interstitially incorporated Li in amorphous Ga2O3 (charge +1, Fermi level at mid-gap, mean over cells' lowest sites) was studied in DD-PBE0 on r²SCAN geometries (remark: not checked against measurements; a learned potential made the glass), where its solution energy relative to a free Li atom equals -5.33 eV.